Simulation summary

## Y2AlSn2 (Immm)
DFT (r2SCAN) results
interband imaginary permittivity ε″ at 3 eV: 14
interband imaginary permittivity ε″ at 5 eV: 9.3

## Pd3SnSb (Cm)
DFT (r2SCAN) results
interband imaginary permittivity ε″ at 0.5 eV: 46
interband imaginary permittivity ε″ at 0.75 eV: 40
interband imaginary permittivity ε″ at 1 eV: 28
interband imaginary permittivity ε″ at 1.25 eV: 31
interband imaginary permittivity ε″ at 1.5 eV: 28
interband imaginary permittivity ε″ at 2 eV: 16

## NiAuZn6 (P4/mmm)
DFT (r2SCAN) results
interband imaginary permittivity ε″ at 3 eV: 11
interband imaginary permittivity ε″ at 5 eV: 4.8

## CaZrP (P4/nmm)
DFT (r2SCAN) results
interband imaginary permittivity ε″ at 3 eV: 9.8
interband imaginary permittivity ε″ at 5 eV: 9.0

## Ag2AsS3 (Imm2)
DFT (r2SCAN) results
interband imaginary permittivity ε″ at 3 eV: 4.5
interband imaginary permittivity ε″ at 5 eV: 6.1

## SrIrGe (P4/nmm)
r²SCAN+rVV10 results
interband imaginary permittivity ε″ at 3 eV: 7.3
interband imaginary permittivity ε″ at 5 eV: 5.0

## BaAuGa3 (I4mm)
DFT (r2SCAN) results
interband imaginary permittivity ε″ at 3 eV: 13
interband imaginary permittivity ε″ at 5 eV: 5.6

## Ca2YPd2 (P4/mbm)
DFT (r2SCAN) results
interband imaginary permittivity ε″ at 3 eV: 9.1
interband imaginary permittivity ε″ at 5 eV: 4.2

## Ba2IrSi (P-3m1)
DFT (r2SCAN) results
interband imaginary permittivity ε″ at 3 eV: 10
interband imaginary permittivity ε″ at 5 eV: 6.5

## Y3Mg3N (Fd-3m)
DFT (r2SCAN) results
interband imaginary permittivity ε″ at 0.5 eV: 54
interband imaginary permittivity ε″ at 0.75 eV: 48
interband imaginary permittivity ε″ at 1 eV: 38
interband imaginary permittivity ε″ at 1.25 eV: 31
interband imaginary permittivity ε″ at 1.5 eV: 25
interband imaginary permittivity ε″ at 2 eV: 11

## Ca2MgIn2 (C2/m)
DFT (r2SCAN) results
interband imaginary permittivity ε″ at 3 eV: 8.6
interband imaginary permittivity ε″ at 5 eV: 4.7

## Mg2InGa (Fm-3m)
DFT (r2SCAN) results
interband imaginary permittivity ε″ at 0.5 eV: 146
interband imaginary permittivity ε″ at 0.75 eV: 36
interband imaginary permittivity ε″ at 1 eV: 14
interband imaginary permittivity ε″ at 1.25 eV: 6.5
interband imaginary permittivity ε″ at 1.5 eV: 3.5
interband imaginary permittivity ε″ at 2 eV: 1.7